We ran DFT-PBE on barium hafnium tantalum oxide (Ba2HfTaO6) [P4/mmm] (under uniaxial strain of -3.6% in the [001] direction) (remark: doubtful: the k-mesh, or the interpolation on it, may be too coarse) and found that its electronic density of states near the Fermi level (within about 0.2 eV) is 0.194 states/eV per atom.
We ran DFT-r2SCAN on the Pt-Cu compound PtCu [Cmmm] (at 12 gigapascals) and found that its electronic density of states near the Fermi level (within about 0.2 eV) is 0.391 states/eV per atom, its mean Fermi velocity ⟨v_F⟩ is 8.346 10⁵ m/s and its enthalpy difference with respect to the CsCl-type structure is 37.42 meV/atom.
We ran r2SCAN+rVV10 on 1T-TiSe2 (-2.4% (0001) biaxial strain, out-of-plane dimension fixed) and found that its electronic density of states near the Fermi level (within about 0.2 eV) is 0.236 states/eV per atom, its mean Fermi velocity ⟨v_F⟩ is 4.103 10⁵ m/s, its strain energy per atom is 13.90 meV/atom and its mean in-plane stress (negative in compression) is -3.970 GPa.
We ran PW91 on MnP-type PdSi and found that its electronic density of states near the Fermi level (within about 0.2 eV) is 0.256 states/eV per atom.
We ran MS2 on tin cadmium sulfide (SnCdS2) [P4/mmm] (under uniaxial strain of +3% in the [100] direction) and found that its electronic density of states near the Fermi level (within about 0.2 eV) is 0.169 states/eV per atom and its mean Fermi velocity ⟨v_F⟩ is 6.563 10⁵ m/s.
We ran PBEsol+D3(BJ) on ordered LuSi0.5Ge0.5 [Pmn2_1] and found that its electronic density of states near the Fermi level (within about 0.2 eV) is 0.395 states/eV per atom.
When tetragonal CsO2 ((001) biaxial strain, ε = +2%) is calculated with DFT (LDA), the electronic density of states near the Fermi level (within about 0.2 eV) is 2.102 states/eV per atom, the mean Fermi velocity ⟨v_F⟩ is 1.055 10⁵ m/s, the strain energy per atom is 3.939 meV/atom and the mean in-plane stress (negative in compression) is 1.391 GPa.
When NiSi2 [Fm-3m] (-1.5% uniaxial strain along [001]) is calculated with DFT-r2SCAN, the electronic density of states near the Fermi level (within about 0.2 eV) is 0.272 states/eV per atom and the mean Fermi velocity ⟨v_F⟩ is 6.601 10⁵ m/s.